Calculated properties

MnPt6Au in P4/mmm by r2SCAN meta-GGA → states at the Fermi level per eV per atom of its element (Mn 3d) 0.18, states at the Fermi level per eV per atom of its element (Pt 5d) 0.91, states at the Fermi level per eV per atom of its element (Au 5d) 0.20
LaNbRu2 in P4/mmm by r2SCAN meta-GGA → plasma frequency 4.83 eV, rms Fermi velocity 4.30 ×10⁵ m/s, resistivity times mean free path 10.8 ×10⁻¹⁶ Ω m², lowest plasma frequency 4.28 eV, highest plasma frequency 5.08 eV, resistivity times mean free path along best axis 10.7 ×10⁻¹⁶ Ω m²
NiPdGa in Pnma by r2SCAN meta-GGA → reflectance (450 nm) 48 %, reflectance (550 nm) 54 %, reflectance (633 nm) 59 %, reflectance (650 nm) 60 %
Ti2Se3 in R-3c by r2SCAN meta-GGA → magnetisation 0.22 T, spin polarisation at Fermi level 100 %
tetragonal Hf₅In₄Al in P4/mmm by r2SCAN meta-GGA → mean Bader basin volume (Hf) 18.5 Å³, mean Bader basin volume (In) 24.1 Å³, mean Bader basin volume (Al) 19.3 Å³
monoclinic C₈H₁₈N₂NiS₂ in Pc by r2SCAN+rVV10 shifted to the HSE06 gap → refractive index at long wavelengths 1.75, electronic permittivity 3.05, refractive index at 589 nm 1.78, birefringence at long wavelengths 0.138, birefringence at 589 nm 0.155, Abbe number 35
monoclinic BiAuO₂ in C2/m by r2SCAN meta-GGA → gap slope with pressure -29.2 meV/GPa, calculated gap slope with log volume 1.62 eV, calculated least direct gap slope with log volume 1.76 eV, hydrostatic bulk modulus 55.6 GPa
tetragonal SrAu₆Sn₂ in P4/mmm by r2SCAN meta-GGA (remark: metallic, and in good metals electrons carry most of the heat) → bulk over shear modulus 5.30, longitudinal sound speed 2.90 km/s, transverse sound speed 1.13 km/s, mean sound speed 1.28 km/s, Debye temperature 136 K, minimum lattice thermal conductivity 0.36 W/(m K)